First-principles data

[HLE17] AsMoP (space group C2/m): computed electronic band gap = 0.00 eV
[PBEsol] InGa4N2As3 (space group R3m), (11-20) surface, 7.4 Å film: surface energy γ = 0.05 J m⁻²
[PBEsol] Al₃As₂InSb₂ (space group P3m1): Hill-averaged shear modulus GH = 26.72 GPa, Young's modulus (Voigt–Reuss–Hill average) = 69.19 GPa, elastic stiffness coefficient c11 = 92.88 GPa, elastic stiffness coefficient c12 = 41.59 GPa, elastic stiffness coefficient c13 = 30.61 GPa, elastic stiffness coefficient c33 = 114.5 GPa
[PBEsol] CoIr₄Ru₄, (100) surface slab, about 8 Å thick (on the ordered crystal's own axes): computed electronic band gap = 0.00 eV
[r2SCAN] Br₃InSn(112̄0) surface (space group R3c), 15.9 Å film: ionization potential = 5.71 eV
[MS1] δ-WN (space group P-6m2), Ru substituting for W, 1 in 18: density of states within about 0.4 eV of the Fermi energy = 0.438 states/eV per atom
[PBEsol] AuCuInSn₃ (space group P3m1): density of states within about 0.4 eV of the Fermi energy = 0.392 states/eV per atom
[LDA] Ba₂HfS₄ (space group P2₁/m), neutral Hf-on-Ba antisite (HfBa) (6-fold site), 28-atom cell, from the pure elements (remark: doubtful: it includes the strain energy of another functional's geometry): defect formation energy = 4.21 eV
[HSE06] ZrNiGe (space group Pnma), (100) surface, 9.8 Å film: density of states within about 0.2 eV of the Fermi energy = 0.360 states/eV per atom
[PBEsol] AgMg₂Sc₃ (space group P4/mmm), neutral Mg monovacancy (VMg), 24-atom cell: density of states within about 0.4 eV of the Fermi energy = 1.199 states/eV per atom
[vdW-DF] Ni₃S₂Se₂Sn (space group C2), neutral S monovacancy (VS), 32-atom cell: density of states within about 0.4 eV of the Fermi energy = 0.837 states/eV per atom
[r2SCAN] InGaAl4P6 (space group P3m1), Zn substituting for In, 1 in 4: a-axis lattice constant = 3.896 Å, lattice constant c = 19.22 Å, average nearest-neighbor distance at the 4-coordinate dopant site = 2.354 Å, lattice volume change on a per-atom basis = -1.241 %
[TASK] Pb₇S₆Se₂Sn (space group P1̄): computed largest spacing between adjacent energy levels near the Fermi level = 1.238 eV, computed energy gap between occupied and unoccupied states = 1.238 eV
[optB86b-vdW] Ca₂PdRhSn₄ (space group Amm2), Ag on the Rh site (AgRh), 1 in 4: density of states within about 0.4 eV of the Fermi energy = 0.379 states/eV per atom
[HSE06] wolframite-type scandium tantalate, As on the Sc site (AsSc), 1 in 4: substitutional energy = 7.91 eV
[r2SCAN] Li2NbVSe4 (space group P-6m2), (11-20) surface, 3.4 Å film: WF = 4.81 eV
[PBEsol] ScSnTe (space group P4/nmm): density of states within about 0.2 eV of the Fermi energy = 0.502 states/eV per atom, Hill-averaged shear modulus GH = 39.36 GPa, Young's modulus (Voigt–Reuss–Hill average) = 98.97 GPa, elastic stiffness coefficient c11 = 126.1 GPa, elastic stiffness coefficient c12 = 60.35 GPa, elastic stiffness coefficient c13 = 31.21 GPa
[r2SCAN] BiTe₃Y₄ (space group I4/mmm): a-axis lattice constant = 6.202 Å, lattice constant c = 12.42 Å
[BLYP] Au₂MgMn(110) surface (space group P4/mmm), 4.5 Å film: maximum local spin moment = 4.154 Bohr magnetons
[PET-OMAD-S (machine-learned potential)] Mo5Se8Te2, neutral Te-on-Se antisite (site 4 of 8) in a sheet, 30-atom cell, from the pure elements: defect formation energy = 0.75 eV
[LDA] IrS₄Sn (space group P2/m), freestanding sheet, 2 layers: electron affinity (EA) = 5.51 eV
[PBEsol] CuNi₄Sc (space group F4̄3m), neutral Cu monovacancy (VCu), 24-atom cell: density of states within about 0.4 eV of the Fermi energy = 0.961 states/eV per atom
[PBEsol] ReSeTe, freestanding sheet: electron affinity (EA) = 3.81 eV
[HSE06] Hf2MoO6 (space group C2/m), V substituting for Hf, 25% V: computed energy gap between occupied and unoccupied states = 1.179 eV, net μ_spin per cell = 5 Bohr magnetons, maximum local spin moment = 1.695 Bohr magnetons
[PBEsol] MgHfZrZn (space group P4mm), W substituting for Hf, 1 in 8: substitutional energy = 1.14 eV
[LDA] CrO₄Pd(110) surface (space group I4₁md), 6.7 Å film: density of states within about 0.2 eV of the Fermi energy = 0.345 states/eV per atom, spin polarization around the Fermi energy = 31.93 %, maximum local spin moment = 1.413 Bohr magnetons
[PBEsol] CuO₈P₂Sr₂ (space group C2/m), neutral O self-interstitial (Oᵢ), 26-atom cell (remark: not the ground state): computed largest spacing between adjacent energy levels near the Fermi level = 2.730 eV, computed energy gap between occupied and unoccupied states = 0.384 eV
[PBEsol] Y2NiPdAs2 (space group Pmc21): calculated density = 7.354 g/cm3, average nearest-neighbor distance ⟨dNN⟩ = 2.555 Å, a-axis lattice constant = 4.131 Å, b-axis lattice constant = 7.202 Å, lattice constant c = 7.480 Å, mean bond length at the Pd site for 12-fold coordination = 3.104 Å
[MACE-MPA-0 (machine-learned potential)] Hf₃N₈Sc₂WY (space group C2/m): enthalpy of formation = -1.59 eV atom⁻¹
[TPSS] CNbV₂ (space group Cmcm), W on the vanadium site (W_V), 1 in 12: density of states within about 0.4 eV of the Fermi energy = 0.480 states/eV per atom
[HSE06] cobalt distannide (space group I4/mcm), Ga on the Co site (GaCo), 1 in 8: density of states within about 0.4 eV of the Fermi energy = 0.373 states/eV per atom
[TASK] C₂MgMnO₆ (space group R3̄): maximum local spin moment = 4.672 Bohr magnetons